Simulation summary

At the WC level, hexagonal Pb₂Zr₂P₃Cl₃ (space group P6̄m2, #187) (remark: doubtful) shows a DOS near EF (about ±0.2 eV) of 0.506 states/eV per atom.

At the PBEsol level, tetragonal magnesium lanthanum oxide MgLa₂O₄ (space group I4/mmm, #139) (remark: doubtful: it includes the strain energy of another functional's geometry) shows a heat of formation of -3.29 eV/atom.

According to PBE, hexagonal Ni₂In (space group P6₃/mmc, #194) (remark: doubtful) has a DOS near EF (about ±0.2 eV) of 0.671 states/eV per atom.

At the PBEsol level, tetragonal Al₆P₅As (space group P4̄m2, #115) (pressurized to 1 GPa) (remark: without LO-TO splitting) shows a highest-frequency Γ mode without LO–TO splitting of 478 cm-1.